r2SCAN+SOC gives a neutral Zr vacancy (next to 1 Hf, 12 Zn and 3 Zr) in HfZr3Zn8 (space group P3m1) (36-atom cell, from the pure elements) a formation energy of 1.6 eV.

DFT-r2SCAN gives a neutral native sulfur interstitial (S$_\text{i}$) in ordered MgS$_{0.5}$Te$_{0.5}$ (space group I$\bar{4}$2d, No. 122) (32-atom host supercell, chemical potentials taken from the elemental phases) a formation energy of 0.9 eV.

SevenNet-0 (machine-learned potential) predicts that neutral aluminum on the gallium site (Al$_\text{Ga}$) (site 4 of 5) in AlGa$_5$Sb$_6$ (space group Pm, No. 6) (24-atom host supercell, chemical potentials taken from the elemental phases) has a formation energy of -0.1 eV.

DFT-r2SCAN predicts that a neutral carbon interstitial defect (C$_\text{i}$) in Sc$_2$MgGe$_2$ (space group P4/mbm, No. 127) (30-atom host supercell, chemical potentials taken from the elemental phases) has a formation energy of 0.1 eV.

PET-OMat-S+D3(BJ) (machine-learned potential) predicts that neutral tellurium on the zinc site (Te$_\text{Zn}$) (next to 1 S and 3 Te) in ordered ZnS$_{0.25}$Te$_{0.75}$ (space group Amm2, No. 38) (32-atom host supercell, chemical potentials taken from the elemental phases) has a formation energy of 2.4 eV.

DFT-HSE06 gives a neutral S vacancy (site 3 of 4) in CdS (space group R3m) (32-atom cell, Cd-rich) a formation energy of 1.5 eV.

r2SCAN+D4 gives a neutral francium vacancy (V$_\text{Fr}$) in SrFrF$_3$ (space group Pm$\bar{3}$m, No. 221) (35-atom host supercell, chemical potentials taken from the elemental phases) a formation energy of 6.9 eV.

MS-PBEl predicts that a neutral arsenic vacancy (V$_\text{As}$) in Co$_5$CrAs (space group P4/mmm, No. 123) (28-atom host supercell, chemical potentials taken from the elemental phases) (remark: doubtful: it includes the strain energy of another functional's geometry) has a formation energy of 4.1 eV.

r2SCAN+D3(BJ)-ATM+SOC gives a neutral Al-on-In antisite (site 1 of 2) in Sc4In2AlN7 (space group Imm2) (28-atom cell, from the pure elements) a formation energy of -2.7 eV.

DFT-r2SCAN gives neutral tin on the chromium site (Sn$_\text{Cr}$) in SnCrO$_2$ (space group P6$_3$/mmc, No. 194) (32-atom host supercell, chemical potentials taken from the elemental phases) a formation energy of 2.7 eV.

r2SCAN+D3(BJ) gives a neutral selenium vacancy (V$_\text{Se}$) (site 1 of 3) in Pt$_4$HfS$_4$Se$_6$ (space group C2/m, No. 12) (30-atom host supercell, chemical potentials taken from the elemental phases) a formation energy of 2.3 eV.

r2SCAN+D3(BJ) gives a neutral tin vacancy (V$_\text{Sn}$) in ZnSnSe$_2$ (space group P6$_3$mc, No. 186) (32-atom host supercell, chemical potentials taken from the elemental phases) a formation energy of 2.0 eV.

SevenNet-0 (machine-learned potential) gives neutral magnesium on the palladium site (Mg$_\text{Pd}$) (site 2 of 4) in Pd$_9$Zr$_2$Mg (space group P4/mmm, No. 123) (24-atom host supercell, chemical potentials taken from the elemental phases) a formation energy of 0.4 eV.

r2SCAN+SOC predicts that a neutral Zr vacancy (site 2 of 3) in Zr6NbC7 (space group R-3m) (42-atom cell, from the pure elements) (remark: doubtful: it includes the strain energy of another functional's geometry) has a formation energy of 8.3 eV.

DFT-PBEsol predicts that neutral silicon on the cobalt site (Si$_\text{Co}$) in Ni$_4$Co$_2$Hf$_3$Si$_6$ (space group C2/m, No. 12) (45-atom host supercell, chemical potentials taken from the elemental phases) has a formation energy of 1.4 eV.

SevenNet-0 (machine-learned potential) predicts that neutral gallium on the iridium site (Ga$_\text{Ir}$) in Al$_2$GaCuIr$_2$Ti$_3$ (space group Amm2, No. 38) (27-atom host supercell, chemical potentials taken from the elemental phases) has a formation energy of 1.2 eV.

DFT-r2SCAN gives neutral scandium on the yttrium site (Sc$_\text{Y}$) (site 1 of 2) in ScY$_3$La$_2$Te$_6$ (space group P$\bar{1}$, No. 2) (36-atom host supercell, chemical potentials taken from the elemental phases) a formation energy of 0.7 eV.

DFT-r2SCAN predicts that neutral manganese on the nickel site (Mn$_\text{Ni}$) (site 1 of 5) in Ni$_{14}$MnV (space group P4/mmm, No. 123) (32-atom host supercell, chemical potentials taken from the elemental phases) (remark: doubtful: it includes the strain energy of another functional's geometry) has a formation energy of -0.9 eV.

MACE-MPA-0 (machine-learned potential) predicts that neutral iridium on the rhodium site (Ir$_\text{Rh}$) in AlRhIrMg (space group F$\bar{4}$3m, No. 216) (32-atom host supercell, chemical potentials taken from the elemental phases) has a formation energy of 0.3 eV.

DFT-PBEsol gives a neutral Sr vacancy (site 2 of 2) in Sr2NiCu (space group R3m) (28-atom cell, from the pure elements) a formation energy of 2.2 eV.

DFT-HSE06 gives a neutral barium vacancy (V$_\text{Ba}$) in Mg$_2$BaP$_2$ (space group I4/mmm, No. 139) (45-atom host supercell, chemical potentials taken from the elemental phases) (remark: doubtful: it includes the strain energy of another functional's geometry) a formation energy of 5.3 eV.

DFT-r2SCAN predicts that a neutral nitrogen interstitial defect (N$_\text{i}$) in AuMn$_2$C (space group P6$_3$/mmc, No. 194) (32-atom host supercell, chemical potentials taken from the elemental phases) has a formation energy of 2.3 eV.

DFT-HSE06 gives neutral scandium on the gold site (Sc$_\text{Au}$) in Zn$_3$CuAu$_2$Sc$_3$ (space group P31m, No. 157) (27-atom host supercell, chemical potentials taken from the elemental phases) (remark: doubtful: it includes the strain energy of another functional's geometry) a formation energy of 3.0 eV.

DFT-HSE06 predicts that a neutral native fluorine interstitial (F$_\text{i}$) in sodium hexafluorogallate (Na$_3$GaF$_6$) (space group R$\bar{3}$, No. 148) (30-atom host supercell, chemical potentials taken from the elemental phases) (remark: doubtful: it includes the strain energy of another functional's geometry) has a formation energy of 1.1 eV.

OFR2 gives a neutral cerium vacancy (V$_\text{Ce}$) in Co$_2$CeP$_2$ (space group I4/mmm, No. 139) (25-atom host supercell, chemical potentials taken from the elemental phases) (remark: doubtful: it includes the strain energy of another functional's geometry) a formation energy of 4.0 eV.

DFT-PBEsol predicts that a neutral niobium vacancy (V$_\text{Nb}$) (site 1 of 3) in Nb$_3$Ti$_4$ (space group P2$_1$/m, No. 11) (supercell size: 28 atoms, chemical potential limit: Nb-rich) has a formation energy of 2.1 eV.

DFT-PBEsol predicts that a neutral Cr vacancy (14-fold site) in V4MoCr3 (space group Pmmm) (32-atom cell, from the pure elements) has a formation energy of 3.1 eV.

DFT-HSE06 predicts that a neutral tungsten vacancy (V$_\text{W}$) in Cr$_5$W$_4$ (space group I4/mmm, No. 139) (supercell size: 27 atoms, chemical potential limit: Cr-rich) (remark: doubtful: it includes the strain energy of another functional's geometry) has a formation energy of 5.7 eV.

WC predicts that a neutral hydrogen interstitial defect (H$_\text{i}$) in MoNbTi$_6$C$_4$ (space group R3m, No. 160) (24-atom host supercell, chemical potentials taken from the elemental phases) (remark: doubtful: it includes the strain energy of another functional's geometry) has a formation energy of -1.1 eV.

DFT-HSE06 gives a neutral Ir vacancy in V2Ru5Ir (space group Amm2) (32-atom cell, from the pure elements) (remark: doubtful: it includes the strain energy of another functional's geometry) a formation energy of 3.1 eV.

r2SCAN+rVV10 gives a neutral Ba-on-La antisite in BaLa2Mn2O7 (space group I4/mmm) (24-atom cell, from the pure elements) a formation energy of 2.2 eV.

DFT-HSE06 predicts that a neutral native barium interstitial (Ba$_\text{i}$) in ZnAg$_4$Mg$_2$Ba (space group R$\bar{3}$m, No. 166) (32-atom host supercell, chemical potentials taken from the elemental phases) (remark: doubtful: it includes the strain energy of another functional's geometry) has a formation energy of 2.2 eV.